Calculated properties

r2SCAN meta-GGA gives titanium nitride (TiN) in R3m a Ti 3d contribution to N(E$_{F}$) in states per eV per Ti atom of 0.31 and a N 2p contribution to N(E$_{F}$) in states per eV per N atom of 0.030.
r2SCAN meta-GGA predicts that Rb$_{4}$IO$_{6}$ in R$\bar{3}$c has a total DOS at the Fermi energy calculated with SOC of 0.59 per eV per atom.
r2SCAN meta-GGA gives Li$_{3}$VO$_{4}$·6H$_{2}$O in R3 a cell volume per atom of 8.8 Å³/atom.
r2SCAN meta-GGA gives NbFe5 in F-43m an average QTAIM charge of Nb of 1.06 e and an average QTAIM charge of Fe of -0.21 e.
r2SCAN meta-GGA gives Ba3CaIrO6 in R-3c a hole effective density of states (Nv) at 300 K of 2.2e+20 per cm³, a VB1–VB2 splitting in the spin channel of the VBM of 0.02 eV and a magnitude of the VBM offset between spin channels of 0.15 eV.
r2SCAN meta-GGA gives lutetium nickel borocarbide (LuNi$_{2}$B$_{2}$C) in I4/mmm a reflectance at 450 nm of 48 %, a reflectance at 550 nm of 50 %, a reflectance at 633 nm of 54 % and a reflectance at 650 nm of 55 %.
r2SCAN meta-GGA predicts that InScY in I4mm has a CIELAB lightness L* of 75, a color coordinate a* of 3, a b* of -1 and a CIELAB chroma C* of 4.
r2SCAN meta-GGA gives AuRhY$_{2}$ in Amm2 a CIELAB lightness L* of 77, a color coordinate a* of 2, a b* of -1 and a CIELAB chroma C* of 2.
r2SCAN meta-GGA gives Hg$_{3}$CsF$_{9}$ in P6/mmm a 400–700 nm absorption cross section per volume of a sphere in water in the small-particle limit of 7.5 μm²/μm³ and a 700–1350 nm absorption cross section per volume of a sphere in water in the small-particle limit of 46 μm²/μm³.
HSE06 hybrid DFT predicts that VO(OH)2 in C2/c has a highest V on-site moment magnitude within atom-centered spheres of 0.73 μB and a highest O on-site moment magnitude within atom-centered spheres of 0.10 μB.
r2SCAN meta-GGA gives Ru2Rh5Pt2 in P-1 an average atomic basin volume of ruthenium from Bader analysis of 13.3 Å3, an average atomic basin volume of rhodium from Bader analysis of 13.6 Å3 and an average atomic basin volume of platinum from Bader analysis of 15.7 Å3.
r2SCAN meta-GGA gives AuPd$_{9}$Mg$_{2}$ in P4/mmm an interband contribution to ε$_{2}$ at 0.5 eV of 132, an interband contribution to ε$_{2}$ at 0.75 eV of 61, an interband contribution to ε$_{2}$ at 1 eV of 34, an interband contribution to ε$_{2}$ at 1.25 eV of 26, an interband contribution to ε$_{2}$ at 1.5 eV of 21 and an interband contribution to ε$_{2}$ at 2 eV of 16.
r²SCAN+rVV10 gives SnCdCu$_{2}$TeSe$_{3}$ in Cm a bulk modulus of 60 GPa.
r2SCAN meta-GGA predicts that KBaPb4 in F-43m has an interband contribution to ε$_{2}$ at 3 eV of 4.8 and an interband contribution to ε$_{2}$ at 5 eV of 5.1.
r²SCAN+U predicts that FeV2O6 in C2/c has a largest sphere-integrated spin magnetic moment of 3.44 μB.
r2SCAN meta-GGA predicts that Al$_{2}$Ag$_{9}$Ba$_{3}$ in Immm has an interband contribution to ε$_{2}$ at 0.5 eV of 66, an interband contribution to ε$_{2}$ at 0.75 eV of 47, an interband contribution to ε$_{2}$ at 1 eV of 34, an interband contribution to ε$_{2}$ at 1.25 eV of 23, an interband contribution to ε$_{2}$ at 1.5 eV of 18 and an interband contribution to ε$_{2}$ at 2 eV of 11.
r2SCAN meta-GGA gives Al$_{3}$CrZr$_{2}$ in P6$_{3}$/mmc an interband contribution to ε$_{2}$ at 3 eV of 17 and an interband contribution to ε$_{2}$ at 5 eV of 8.3.
r2SCAN meta-GGA predicts that NbRh4In3 in I4/mmm has an interband contribution to ε$_{2}$ at 0.5 eV of 44, an interband contribution to ε$_{2}$ at 0.75 eV of 38, an interband contribution to ε$_{2}$ at 1 eV of 29, an interband contribution to ε$_{2}$ at 1.25 eV of 25, an interband contribution to ε$_{2}$ at 1.5 eV of 25 and an interband contribution to ε$_{2}$ at 2 eV of 30.
r²SCAN+U+rVV10 shifted to the HSE06 gap predicts that VPbCsI$_{6}$ in P1 has a theoretical absorption onset energy minus bandgap of 0.04 eV, an energy at which direct absorption first reaches 10 per micrometre of 3.31 eV, an α$_{direct}$ at λ = 589 nm of 7.3 per μm and an ideal solar cell efficiency η (thickness L = 0.5 μm, direct absorption) of 25.7 %.
r2SCAN meta-GGA predicts that lithium magnesium phosphate (LiMgPO$_{4}$) in Pnma has a B/G of 1.48, a longitudinal acoustic velocity of 7.85 km s⁻¹, a shear wave velocity of 4.68 km s⁻¹, an average elastic wave velocity v$_{m}$ of 5.18 km s⁻¹, a Debye temperature of 717 K and a minimum phonon thermal conductivity of 2.1 W m⁻¹ K⁻¹.
r2SCAN meta-GGA gives Al$_{4}$AuPt$_{3}$Ca$_{2}$ in P$\bar{4}$m2 a theoretical band gap with SOC of 0.00 eV.
r²SCAN+rVV10 gives Cs2(SH)I in P21/m a hole effective mass m$_{h}$* at 3° from the (100) normal of 2.6 m0, a hole eff. mass (b direction) of 5.1 m0 and an effective mass of holes at 3° to the c-axis of 6.2 m0.
r²SCAN + SOC predicts that NH$_{4}$BH$_{4}$ in Pma2 has a valence-band spin splitting of 0.00 meV and a spin splitting Δ$_{CB}$ of 0.00 meV.
r2SCAN meta-GGA gives SmCr₂Si₂ in I4/mmm, No. 139 a CIELAB lightness L* of 77, a color coordinate a* of 2, a b* of 7 and a CIELAB chroma C* of 8.
r2SCAN meta-GGA gives 57Fe Mössbauer spectroscopy of CoFeScSi$_{2}$ in I$\bar{4}$m2 a Fe isomer shift δ (vs. α-Fe) of 0.06 mm/s, a Fe Mössbauer ΔE$_{Q}$ of 0.07 mm/s, an iron electric field gradient (V$_{zz}$) of 0.42 ×10²¹ V/m² and a Fe-site field-gradient asymmetry parameter of 0.00.
r2SCAN meta-GGA gives Na$_{2}$ZnC$_{2}$O$_{6}$ in R$\bar{3}$ a conduction-band density-of-states effective mass of 0.78 m0, a conduction-band effective DOS at 300 K of 1.7e+19 per cm³, a splitting between the lowest and second-lowest conduction bands of 1.11 eV, a m$_{h}$* of 6.0 m0, a hole DOS effective mass of 12 m0 and a hole effective density of states (Nv) at 300 K of 9.8e+20 per cm³.
r2SCAN meta-GGA predicts that Au$_{6}$CuPd in P4/mmm has a reflectance at 450 nm of 51 %, a reflectance at 550 nm of 56 %, a reflectance at 633 nm of 63 % and a reflectance at 650 nm of 65 %.
r2SCAN meta-GGA predicts that Sn$_{4}$InPd$_{3}$Sr$_{2}$ in P$\bar{4}$m2 has a hyperbolic window width of 0.00 eV and an average imaginary part of the interband relative permittivity (800–2500 nm) of 31.
r2SCAN meta-GGA gives rhombohedral ULu$_{6}$O$_{12}$ a shear modulus of 63.0 GPa, a Young modulus of 166 GPa, a Poisson ratio of 0.32, a mass density of 9.69 g/cm^3, a bulk modulus of 155 GPa and a universal anisotropy of 0.83.
r2SCAN meta-GGA gives In$_{3}$CuY$_{3}$Ge$_{2}$ in P$\bar{6}$2m a real dielectric function ε$_{1}$(633 nm) of 3.7 and a dielectric loss factor ε″ at 633 nm wavelength of 20.
r²SCAN+U+rVV10 gives C$_{4}$H$_{20}$MnN$_{2}$O$_{10}$S$_{2}$ in P$\bar{1}$ an average on-site plus induced spin moment μ$_{s}$ per Mn of 5 μB.
r2SCAN meta-GGA predicts that Ru$_{3}$Ta$_{2}$Hf in P4/mmm has an absolute value of the nuclear quadrupole coupling constant of tantalum of 35.5 MHz and a max. NQR freq. (Ta) of 7.61 MHz.